First-principles data

clean m-HfO$_2$(001), surface Hf atom (bonded to 5 O, and to 2 Cl of the adsorbate; 0.8 Å below the adsorbate-free surface's top heavy atom) beside intact adsorbed Si2Cl6, θ = 0.95 nm⁻²
functional: r²SCAN on r²SCAN+rVV10 geometries
remark: the surface is metastable, as it has a lower form; at best metastable, as a reacted form is lower
ground-state Bader charge of Hf: 2.58 e
final-state Bader charge of Hf, including the core-hole charge: 2.69 e